DFT results

With DFT (r2SCAN), we obtain for an O atom (bonded to 3 In and 1 Zn; 3.55 Å from the defect) at an O vacancy (charge 0; the missing O was bonded to 3 In; nearest metals In at 1.7 Å, In at 2.0 Å, In at 2.3 Å, Ga at 3.0 Å and Ga at 3.5 Å) in amorphous 3:2:1 indium-gallium-zinc oxide (remark: such values missed their lab check; a learned potential made the glass) a nuclear quadrupole coupling constant C_Q of ¹⁷O of -2.62 MHz and an electric field gradient asymmetry parameter of 0.82.
With r2SCAN ΔSCF on r2SCAN+rVV10 geometries, we obtain for a surface Ga atom (bonded to 5 O; 1.7 Å below the adsorbate-free surface's top heavy atom) beside reacted SiF4 (split into F3Si (on Ga and O) and F (on Ga)) on pristine (010) facet of β-phase Ga2O3 (adsorbate coverage of 0.73 per nm²) (remark: its lab check passed, but had no case like this; the surface is metastable, as it has a lower form; other products may be lower) a binding energy offset of the gallium 2p3/2 photoemission peak from the substrate's own peak of 0.76 eV, an initial-state Ga 2p3/2 chemical shift referenced to the substrate signal of 0.74 eV and a Ga 2p3/2 final-state shift vs. the substrate line of 0.02 eV.
Calculations on a near-interface C vacancy, SiO2 on the polar faces of 4H SiC, model no. 3 (interface 2: SiO2 on the (000-1) C-polar face of 4H-SiC, site 5.8 Å into the 4H-SiC, 4 Si neighbours) with hybrid DFT (HSE06) (remark: one site in one model; this method missed its lab check) yield an A_iso(29Si) of the atom with the highest spin population, q = +1 of -145.5 MHz.
Calculations on a polar Pca2_1 ZrO2(001) slab between the Ti faces of two TiN(111) electrodes shorted together (8 cation planes thick, rock-salt TiN strained to fit the film, abrupt single-domain model, polarization counted from cubic fluorite, with 1/2 H added for each outermost cation at its top interface, polarized away from the top interface) with spin-polarized r2SCAN+rVV10 on geometries relaxed without spin (remark: not checked against measurements; includes any change in the interface's reconstruction) yield a ΔE relative to the stoichiometric interface, H2 reference at 0 K, uncorrected of -0.68 eV per H added.
Calculations on the reaction HCl* + O* → OH* + Cl* on Al/Cu-terminated η2-CuAl(001) (axes b < c < a) with optB88-vdW//rev-vdW-DF2 (remark: not checked against measurements) yield an energy change of the surface reaction, each species adsorbed on its own of -1.60 eV.
Calculations on an O atom (bonded to 1 Ga and 2 Zn; 2.60 Å from the defect) at interstitial H (charge +1; as a hydroxyl; nearest metals In at 2.5 Å, In at 2.7 Å, In at 2.8 Å, Zn at 2.9 Å and Zn at 3.1 Å) in amorphous 2:1:3 indium-gallium-zinc oxide with DFT (r2SCAN) (remark: such values missed their lab check; a learned potential made the glass) yield a nuclear quadrupole coupling constant C_Q of ¹⁷O of 4.22 MHz and an electric field gradient asymmetry parameter of 0.25.
With hybrid DFT (HSE06), we obtain for a defect pair of a La atom occupying a Zr lattice site and interstitial H in zircon-type ZrSiO4 (charge -1, spin 1/2, about C1 symmetry, nucleus: Zr with 8 O at 2.15 to 2.36 Å, with the most spin) (remark: this charge is never the stable one) a spin density integrated over the atom's Voronoi cell of 0.719 electrons, a s-projected spin magnetization within the atom's PAW sphere of 0.063 electrons, a p-orbital spin population in the atom's PAW sphere of -0.003 electrons, an atomic d spin population ρ_d (PAW sphere) of 0.568 electrons and a f component of the site's PAW-sphere spin magnetisation of 0.001 electrons.
With r2SCAN+rVV10, we obtain for the band of the torsion of OH bonded to Si (the 3rd highest in wavenumber of 3 such; one mode per cell) at the reacting site after the step O-Mo(NMe2)3* → O-MoH(NMe2)2* + MeN=CH2 (earlier: Mo(NMe2)4 binds at O-H and loses NMe2 as HNMe2) on α-cristobalite SiO2(101) surface with 4.9 single silanol groups per nm² (in-plane cell area of 1.6 nm²) (remark: such values missed their lab check in r2SCAN+rVV10; the product may have lower forms) a harmonic vibrational frequency of 500 cm^-1 and a harmonic wavenumber with deuterium substituted for hydrogen of 360 cm^-1.
With HSE06 on r2SCAN geometries, we obtain for a Ga atom (neighbours O at 1.87, 1.93, 1.97 and 2.02 Å; H at 1.67 Å; nearest metal Ga at 2.82 Å; 1.67 Å from the defect) at an O vacancy with two H 3.9 and 4.1 Å away (charge 0; as two H on metals; the missing O was bonded to 3 Ga; the metals nearest to the vacant site are Ga at 2.1 Å, Ga at 2.1 Å, Ga at 2.8 Å, Ga at 2.9 Å and Ga at 2.9 Å) in indium gallium oxide (amorphous, 1 In per 5 Ga) (remark: such values missed their lab check; a learned potential made the glass; includes a lasting rearrangement of the glass) a nuclear quadrupole coupling constant C_Q of ⁷¹Ga of 18.1 MHz and an electric field gradient asymmetry parameter of 0.51.
With r2SCAN ΔSCF on r2SCAN+rVV10 geometries, we obtain for a surface Hf atom (bonded to 6 O; 1.7 Å below the adsorbate-free surface's top heavy atom; one of 3 alike) beside reacted SiH2 (turned into H3OSi (with OH from the slab, on O)) on amorphous HfO2 surface at a coverage of 6.7 OH per nm² (adsorbate coverage of 0.84 per nm²) (remark: its lab check passed, but had no case like this; one small patch, and a learned potential made the glass; other products may be lower; less sure for a transition metal in a compound) an initial-state Hf 4f7/2 chemical shift referenced to the substrate signal of -0.16 eV.
Calculations on the recoil ejection of MoCl from the surface of clean Mo(100) surface after addition of 1.3 Cl/nm² (outward-normal kick to the whole MoCl group incl. shared ligands, 9 Mo-Mo and 1 Cl-Mo bonds to the surface, Mo 2.11 Å below the highest atom, 0.79 nm² cell, 0 K, single trajectory at 8.232 eV recoil) with r2SCAN molecular dynamics yield an E_kin,⊥(MoCl) at t = 15.9 fs of 6.86 eV, an E_kin,⊥(MoCl) at t = 33.59 fs of 5.11 eV, an E_kin,⊥(MoCl) at t = 53.54 fs of 3.80 eV, an E_kin,⊥(MoCl) at t = 76.5 fs of 2.79 eV, an E_kin,⊥(MoCl) at t = 101.5 fs of 2.04 eV and an E_kin,⊥(MoCl) at t = 131 fs of 1.42 eV.
Calculations on an extra Ir atom in amorphous La2Hf2O7 (charge -1, mean over cells' lowest sites) with DFT (r2SCAN) (remark: this method missed its lab check; a learned potential made the glass) yield a nearest-neighbour distance from Ir of 2.04 Å.
Calculations on (Ba, Mo) co-doped monoclinic HfO2 (P21/c) with 3.12% Ba and 3.12% Mo on the cation sites (zero pressure, one Hf30BaMoO64 SQS) with hybrid DFT (HSE06) (remark: not checked against measurements) yield a ⟨ε_∞⟩ of 4.36.
Calculations on O diffusion along the Σ5 (001) twist grain boundary in fcc Cu with DFT (PBEsol) (remark: the same calculation in r2SCAN missed its lab check) yield an energy penalty for substitutional occupancy by O relative to its most stable state there of 0.41 eV and an excess energy of O on an interstitial site over the most favorable O configuration there of 0.00 eV.
With rev-vdW-DF2//r2SCAN+rVV10, we obtain for the ligand transfer O* + TiF4 → O-TiF3* + F*, which hands F to a top Zr atom (originally bonded to 6 O) on bare m-ZrO2(-111) surface (surface area of 1.33 nm² per cell) (remark: not checked against measurements) a ΔE‡ relative to the adsorbed state of 0.24 eV, a ΔE_TS (relative to the separated reactants) of -2.10 eV, a barrier height for the reverse reaction of 0.12 eV and a max_(i<j) (E_j − E_i) along the reaction path of 0.24 eV.
Calculations on an O vacancy with added 2 H near the interface of amorphous Al2O3 on monolayer MoS2 (1.5 Å into the amorphous Al2O3 from interface 1) with HSE06+D3(BJ) (remark: one site in one model) yield a M_tot (spin) for charge state +2 of 0.00 Bohr magnetons.